Simulation summary

wurtzite zinc monoxide, complex of a lithium-for-zinc substitution and a silicon-for-zinc substitution, charge +1, Cs symmetry, atom: the defect's Li, with 4 O as neighbours
functional: r²SCAN
remark: further local modes may be missing
highest local vibrational mode (LVM) frequency with only this atom allowed to move: 481 cm⁻¹
Einstein-oscillator wavenumber ν̃_E for one atom vibrating along its second-stiffest axis in an otherwise rigid lattice: 457 cm⁻¹
lowest principal Einstein frequency of the atom with the rest of the lattice held fixed: 338 cm⁻¹

ZrC (space group Fm-3m), Ni migration by the vacancy mechanism, on Zr's site, paired with a vacancy of Zr
functional: r²SCAN
QB(Ni, TS) from Bader charge analysis: 0.34 e
local magnetic moment on Ni in the transition state: 0 μ_B
transition-state relaxation volume: 1.0 Å^3
minimum Ni-C distance at the transition state: 1.90 angstrom